Simulation summary

| Crystal | Space group | System | Method | Remark | Result | experimental value |
|---|---|---|---|---|---|---|
| Ta2NbO4(PO4)2F | P2_1/c, monoclinic | - | r²SCAN+rVV10 | - | cell volume per atom 14 Å³/atom | - |
| Cd2GeSiAs4 (101) surface | I-4, tetragonal | - | r²SCAN+rVV10 | - | surface energy γ 0.8 J m-2 | - |
| CsRbSrSnO4 | I-4 | - | HSE06 hybrid DFT | - | heat of formation -1.8 eV per atom | - |
| Cs6NaPb5Br18 (101) surface | P-1, triclinic | - | r²SCAN+rVV10 | - | surface energy γ 0.2 J m-2 | - |
| Ni13FeO14 | C2/m, monoclinic | V_Ni^0, nickel chemical potential at its upper limit | r²SCAN+U | - | E_f 0.7 eV | - |
| NaCo2O4 | R-3m, rhombohedral | - | r2SCAN meta-GGA | - | elastic shear modulus 54 GPa; elastic modulus (E) 138 GPa | - |
| Li2Zr4O3 | R-3m, rhombohedral | - | r²SCAN, with faces that a learned potential relaxed and DFT didn't | - | formation energy of a 5 nm nanoparticle from MLIP-relaxed slabs (no DFT relaxation) -1.775 eV per atom | - |
| Ba2PdH4 (211) surface | Pnma, orthorhombic | - | r²SCAN+rVV10 | - | surface energy γ 0.7 J m-2 | - |
| Ag20Ge10OS20 (001) surface | P-1, triclinic | - | r2SCAN meta-GGA | - | surface energy γ 0.4 J m-2 | - |
| CaY2Th4Se12 | P-31m, trigonal | element: Se | r²SCAN+rVV10 | - | surface V_Se formation energy 4.67 eV | - |
| Th3As | Pbcm, orthorhombic | - | r2SCAN meta-GGA | - | mass density 10.45 g/cm³; decomposition energy ΔEd (compound minus competing phases) 164 meV atom⁻¹; cohesive energy per atom 5.81 eV per atom; DOS at EF 0.91 per eV per atom | - |
| NaLa12Sn2VO24 | R3, rhombohedral | - | r2SCAN meta-GGA | - | elastic shear modulus 35 GPa; elastic modulus (E) 96 GPa | - |
| BiTi6S13Cl | R3, rhombohedral | - | HSE06+D3 | - | calculated Eg 1.5 eV | - |
| Sr3YAlNb4SiO14 | P2_1, monoclinic | - | r2SCAN meta-GGA | - | cell volume per atom 13 Å³/atom | - |
| CaY15In15SiO48 | P1 | - | HSE06 hybrid DFT | - | cell volume per atom 13 Å³/atom | - |
| Ag4Cd8In4TeSe15 (112) surface | Pm, monoclinic | - | r2SCAN meta-GGA | - | surface energy γ 0.4 J m-2 | - |
| half-Heusler TiNiGe (100) surface | - | non-spin-polarized | r²SCAN+rVV10 | - | surface energy γ 2.6 J m-2 | - |
| MgB4 (magnesium tetraboride) | Pnma, orthorhombic | - | r2SCAN meta-GGA | - | heat of formation -0.2 eV per atom | formation enthalpy = -105.1 kJ/mol (298 K) |
| Zr5Sb3N | P6_3/mcm, hexagonal | - | r2SCAN meta-GGA | with spin-orbit coupling | decomposition energy ΔEd (compound minus competing phases) 31 meV atom⁻¹ | - |
| SrCa2Pb4S7 | I4/mmm, tetragonal | - | HSE06 hybrid DFT | - | calculated Eg 1.4 eV | - |
| Na2SiO3 (sodium metasilicate) | P6_3mc, hexagonal | - | r2SCAN meta-GGA | - | heat of formation -2.5 eV per atom | Na2SiO3 (Cmc21): formation enthalpy = -1554.9 kJ/mol (298 K) |
| Sr3MgCdAs2Se2 | P6_3mc, hexagonal | - | r²SCAN+rVV10 | - | mass density 4.73 g/cm³; decomposition energy ΔEd (compound minus competing phases) 23 meV atom⁻¹; cohesive energy per atom 3.86 eV per atom | - |
| Sc3Hf2TiC4 | P-3m1, trigonal | - | DFT-LDA | - | magnetization M 0.0 μ_B/atom | - |
| Y2NiSi3 | P6/mmm, hexagonal | - | r2SCAN meta-GGA | - | bulk modulus B0 111 GPa | - |